Q: What does MACE-MPA-0 (machine-learned potential) give for a (11$\bar{2}$0)-oriented surface of Co$_{2}$Cu$_{5}$ (R$\bar{3}$m) (film thickness 5.0 Å)?
A: The surface energy is 1.77 J/m2.